First-principles data

compound  functional  remark  adatom adsorption energy E_ads (gas-phase atom as zero, negative if bound) [eV]
isolated S adatom on Ru(0001)  r2SCAN+rVV10  not checked against measurements  -6.033
lone Cu adatom on Cu(111) capped with one pseudomorphic Rh monolayer  RPBE  the same calculation in r2SCAN+rVV10 missed its lab check on metal adatoms; the program warned about an electronic state; the added element's arrangement is assumed  -2.448
isolated Cu adatom on Rh(110)  DFT (PBEsol)  the same calculation in r2SCAN+rVV10 missed its lab check on metal adatoms  -4.124
Ti on graphene (one adsorbed atom)  DFT (PBEsol)  the same calculation in r2SCAN+rVV10 missed its lab check on metal adatoms  -2.101
one In atom adsorbed on Si(111) with each topmost Si atom capped by a single H  DFT (PBEsol)  the same calculation in r2SCAN+rVV10 missed its lab check on metal adatoms; a lower site between the capping atoms may have been missed  -1.089
lone W adatom on W(110) capped with one pseudomorphic Nb monolayer  r2SCAN+rVV10  this method missed its lab check on metal adatoms; functionals disagree on its spin; the added element's arrangement is assumed  -5.464
isolated B adatom on clean Ta-terminated θ-TaN(0001)  r2SCAN+rVV10  not checked against measurements; the program warned about an electronic state; the slab's magnetism may be an artefact  -6.323
a single Ru adatom on Ti(0001)  DFT (PBEsol)  the same calculation in r2SCAN+rVV10 missed its lab check on metal adatoms; the program warned about an electronic state  -7.965
a single Ir adatom on Ir(111) with Au in a quarter of its top layer  r2SCAN+rVV10  this method missed its lab check on metal adatoms; the added element's arrangement is assumed  -5.649
isolated Ge adatom on Mo(110)  DFT (PBEsol)  not checked against measurements  -5.360
isolated Au adatom on the bare AlN(10-10) surface  rev-vdW-DF2  the same calculation in r2SCAN+rVV10 missed its lab check on metal adatoms  -2.142
a single N adatom on bare TiN(111), ending in Ti  rev-vdW-DF2  not checked against measurements  -7.927
a single C adatom on Ag(111)  DFT (PBEsol)  not checked against measurements  -3.909
single Mo adatom on monolayer MoS2 under 1.5% of biaxial tension  rev-vdW-DF2  the same calculation in r2SCAN+rVV10 missed its lab check on metal adatoms; the adatom is metastable, as it's lower once it enters or rearranges the surface  -1.838